Computed values

According to BEEF-vdW, the point defect Cd_{In} (4-fold site) in Au2CuIn2Sn (P-4m2, No. 115) (site fraction 1/8) has a density of states within about 0.4 eV of the Fermi level of 0.368 states/eV per atom.
At the TM level, the point defect Au_{Co} in VIrCoGa (F-43m, No. 216) (site fraction 1/8) shows a density of states within about 0.4 eV of the Fermi level of 0.559 states/eV per atom, a spin polarisation near the Fermi level of 53.84 %, a net spin moment of the cell of 15.65 μB and a largest spin moment on one atom of 1.491 μB.
According to DFT (PBEsol), the point defect N_{O} (next to 2 W) in IrWO5 (Amm2, No. 38) (5% N doping) has a density of states within about 0.4 eV of the Fermi level of 0.254 states/eV per atom.
According to hybrid DFT (HSE06), the point defect v_{Si}^{0} (next to 4 Si and 8 Ti) in ZrTi3V2Si6 (Pm, No. 6) (cell size N_atoms = 24) has a density of states within about 0.4 eV of the Fermi level of 0.489 states/eV per atom.